r²SCAN gives monoclinic Ca8Pt2Bi in C2/m, #12 an interband ε2 (3 eV) of 6.1 and an interband ε2 (5 eV) of 4.4.